crystal; space group; system; functional; remark; work function [eV]
VMo2C2; R-3m; (11-20) surface, 8.9 Å film; LDA; -; 4.5
In3AuTi4; P4/mmm; (110) surface plane, 8.3 Å film; LDA; -; 4.1
GaSrSi; P-6m2; (11-20) surface plane, 16.6 Å film; HSE06; -; 3.8
Ni7As2Te; I4/mmm; (100) surface plane, 7.6 Å film; HSE06; -; 4.8
CuAl11; C2/m; (100) surface, 21.7 Å film; PBEsol; -; 4.1
Sn2Ir2Zn; P-3m1; (10-11) surface plane, 12.4 Å film; HSE06; -; 4.6
Ni3N; P6322; (11-20) surface plane, 6.8 Å film; HSE06; -; 4.6
Cu6Ag; Immm; (010) surface plane, 7.0 Å film; vdW-DF-cx; -; 4.2
Sn6Fe6Hf; P6/mmm; (10-11) surface plane, 8.1 Å film; r2SCAN; not the ground state; 4.4
GeSi3C; R-3m; (11-20) surface plane, 3.6 Å film; LDA; -; 4.3
In3BiSe; P21/m; (001) surface, 9.6 Å film; PBEsol; -; 4.0
Zn5Au; P-62m; (10-10) surface plane, 16.5 Å film; vdW-DF-C09; -; 3.1
CuNi2Ti; Pmmn; (100) surface plane, 8.3 Å film; HSE06; -; 4.5
Ga3PtRu2; Cmmm; (100) surface plane, 8.4 Å film; WC; -; 4.9
ZrFeRhGa; F-43m; (110) surface, 6.5 Å film; PBEsol; doubtful; 4.4
NiHfSi; R-3m; (10-11) surface plane, 3.5 Å film; HSE12s; -; 3.6
Hf3Se; Cmcm; (110) surface plane, 10.1 Å film; HISS; -; 3.7
SrMg2Ag; Cmcm; (001) surface, 12.6 Å film; r2SCAN; -; 3.3
BiAgMg; P4/nmm; (001) surface plane, 13.7 Å film; HSE06; -; 3.8
NiThSi; I41md; (110) surface plane, 7.1 Å film; r2SCAN+rVV10; -; 3.6
PdAu3In2; C2/m; (001) surface, 8.9 Å film; PBEsol; -; 4.4
CoIr; P-6m2; (11-20) surface plane, 6.6 Å film; r2SCAN; -; 4.6
AuCo2Sc4; -; (0001) slab, about 14 Å thick (on the ordered crystal's own axes); MS1; -; 2.7
GaCuLaCa; -; (110) slab, about 10 Å thick, with Ba for the outermost Ca; PBEsol; -; 2.4
VNb2Si2; P4/mbm; (101) surface plane, 12.4 Å film; r2SCAN; -; 3.9
Sc4NbCo5; P4/mmm; (110) surface, 8.7 Å film; PBEsol; -; 3.9
U2N3; P-3m1; (0001) surface plane, 11.3 Å film; LDA; -; 4.2
Al3Ni; Pnma; (001) surface plane, 4.8 Å film; BEEF-vdW; doubtful; 4.5
ScCa2O3; -; (001) slab, about 10 Å thick ({110} on the underlying cubic axes), with Mg for the outermost Ca; r2SCAN; -; 4.2
TaPtS2Se2; Cm; sheet, 1 layer; r2SCAN; doubtful; 4.8
NiAl5; P-3m1; (10-10) surface, 9.8 Å film; PBEsol; -; 4.1
IrFe3; -; (100) slab, about 8 Å thick ({0001} on the underlying hexagonal axes), with Ru for the outermost Fe; HSE06; doubtful; 5.2